Q: What does r2SCAN+rVV10 give for HgBe4Te5 (space group I-4, tetragonal)?
A: The calculated direct gap Eg^dir is 2.48 eV.

Q: What does r2SCAN+U, scaled to measurement give for CaCdBe(SeO4)F4 (space group I-4m2, tetragonal)?
A: The photoluminescence (PL) emission energy of divalent manganese from r2SCAN with a Hubbard U correction is 2.64 eV.